Q: What does PBEsol (partly with r²SCAN force constants) + T-matrix and Boltzmann transport give for a Ga substitutional (GaC) in cubic diamond (carbon) ([defect] = 1×10²⁰ cm⁻³, q = -1, ignoring scattering from mobile carriers) (remark: the same calculation in r2SCAN missed its lab check on dopants that give free carriers)?
A: The k_L (T = 200 K) is 941 W/m-K, the k_L (T = 400 K) is 506 W/m-K and the k_L (T = 600 K) is 433 W/m-K.

Task: estimate the PBEsol (partly with r²SCAN force constants) + T-matrix and Boltzmann transport result for Si-site Y (YSi) in β-silicon nitride (-1 charge state, 1 × 10²⁰ defects per cm³, excluding scattering by free carriers, isotropic average) (remark: the same calculation in r2SCAN missed its lab check on dopants that give free carriers; the defect's scattering is probably a little low; this method makes the pure crystal's conductivity far too high).
Answer: k_L (T = 200 K) 59.5 W/m-K, k_L (T = 400 K) 40.1 W/m-K and k_L (T = 600 K) 30.8 W/m-K